DFT results

Formula, Space group, Theory, Computed bandgap [eV]
Ag2Al2TeSe3, "C2, No. 5", HSE06, 2.2